DFT results

According to DFT (PBEsol), FeLiO2 [C2/m] has an average distance from the Li site to its 6 nearest neighbors of 2.106 angstrom.